DFT results

Q: What does r²SCAN give for Cr3HfCN3 (space group P4/mmm)?
A: The magnetic moment per atom is 1.05 Bohr magnetons per atom.

Task: estimate the PET-OMAD-S (machine-learned potential) result for NaBiS2 (space group R-3m) (started as P-3m1).
Answer: energy relative to the R-3m phase 0.00 meV atom⁻¹

Q: What does vdW-DF-cx give for LiNbF$_{6}$ (lithium hexafluoroniobate) (space group R-3, rhombohedral) (remark: doubtful: it relaxed to a cell whose proportions differ from the given one's by over 8%)?
A: The elastic tensor component C$_{33}$ is 51.65 GPa, the elastic tensor component C$_{44}$ is 19.95 GPa, the ν$_{VRH}$ is 0.145, the polycrystalline longitudinal elastic wave velocity v$_{l}$ is 3.398 km s⁻¹, the transverse sound velocity v$_{t}$ of the polycrystalline aggregate is 2.190 km s⁻¹ and the elastic Debye temperature θ$_{D}$ is 303.5 K.

Task: estimate the r²SCAN result for MgHg2S3 (space group Cc).
Answer: V/N 24.9 Å³/atom

Task: estimate the OFR2 result for CoNi$_{2}$Ga$_{3}$ (space group P4/mmm, tetragonal).
Answer: V/N 11.6 Å³/atom

Task: estimate the non-SCC DFTB (tight binding) result for moganite (silica) (-1.5% [100] uniaxial strain).
Answer: total energy per atom referenced to zero strain 0.480 meV atom⁻¹ and uniaxial stress (+ tensile, − compressive) -0.807 GPa

Task: estimate the HSE result for InGaZnO$_{4}$ (IGZO) (space group R3m, rhombohedral) (+1% (10-10) biaxial strain).
Answer: V/N 11.8 Å³/atom

Q: What does HSE give for MgLa2GeO6 (space group R-3) (-2% biaxial strain in the (0001) plane)?
A: The computed energy band gap is 5.98 eV.

Q: What does GFN1-xTB (tight binding) give for In$_{4}$NPAs$_{2}$ (space group P3m1, trigonal)?
A: The V/N is 24.6 Å³/atom.

Task: estimate the HSE result for Al$_{6}$Si$_{5}$ (space group R-3c, rhombohedral) (P = 5 GPa).
Answer: V/N 18.1 Å³/atom

Task: estimate the SOGGA11 result for IrCu$_{4}$Ag$_{4}$ (space group I4/mmm, tetragonal) (remark: doubtful: it includes the strain energy of another functional's geometry).
Answer: formation energy from the elements 0.23 eV atom⁻¹

Q: What does TM give for MoIr$_{2}$Co (space group Ama2, orthorhombic)?
A: The magnetic moment per atom is 0.25 Bohr magnetons per atom.

Task: estimate the rev-vdW-DF2 result for WPt3Se8 (space group C2/m).
Answer: V/N 21.3 Å³/atom

Task: estimate the r²SCAN+rVV10 result for C$_{14}$H$_{24}$N$_{2}$NiO$_{15}$P$_{4}$ (space group C2/c, monoclinic) (P = 4 GPa).
Answer: minimum optical phonon frequency ω$_{min}$ at the Γ point (imaginary modes negative) 36.65 1/cm

Task: estimate the GGA-PBEsol result for LaMg$_{5}$ (space group F-43m, cubic).
Answer: bulk modulus B 37 GPa

Task: estimate the HSE06+D3 result for As2SO2 (space group P1) (P1 order with 56% unlike pairs).
Answer: computed energy band gap 3.74 eV